Formula & System & Method & Remark & Result \\
\hline
dried amorphous SiO2 surface with strained, exposed Si and a free OH density of 1.4 nm⁻² & surface Si atom (bonded to 4 O, and to O of the adsorbate; 1.0 Å below the adsorbate-free surface's top heavy atom) beside intact adsorbed H2O2, 0.69 nm⁻² coverage & PBEsol ΔSCF on r2SCAN+rVV10 geometries & its lab check passed, but had no case like this; one small patch, and a learned potential made the glass; the surface is metastable, as it has a lower form & Si 2p3/2 binding energy (referenced to the vacuum level of the adsorbate-free surface, calibrated to one measured line) 109.23 eV; Si 2p3/2 core-level shift with respect to the substrate line 0.66 eV \\
ZrO2(-111) (monoclinic, hydroxylated, bridging OH at 4.5 nm⁻²) & Si atom (in Cl2HSi; bonded to H and 2 Cl, and to 2 O of the surface) of reacted SiHCl3 (split into Cl2HSi (on O and Zr) and Cl (on Zr)), 0.75 nm⁻² coverage & HSE06 ΔSCF on r2SCAN+rVV10 geometries & its lab check passed, but had no case like this; other products may be lower & Si 2p3/2 binding energy (referenced to the vacuum level of the adsorbate-free surface, calibrated to one measured line) 107.17 eV \\